- CoMg2Zn2O5 in Imm2: LAK (remark: doubtful) N(E) within ~0.4 eV of EF 0.201 states/eV per atom, spin polarisation of the electronic states near the Fermi level -99.83 %
- SnPbO2 in P4/nmm, two-dimensional structure, 2 layers thick: rev-vdW-DF2 computed VBM–CBM gap 1.74 eV
- GaVGe2 in P3m1: PBEsol (remark: without LO-TO splitting) highest optical phonon frequency at Γ 300 cm⁻¹
- ZrSb in P213, (001) surface, 5.6 Å film: PET-MAD-S 1.6 (machine-learned potential) surface formation energy 0.45 J/m²